Formula; Space group; Case; Method; Remark; Highest optical phonon frequency at Γ [cm-1]
τ-MnAl; P4/mmm; -2.4% biaxial strain in the (110) plane, other dimensions held; SevenNet-l3i5 (machine-learned potential); without LO-TO splitting; 343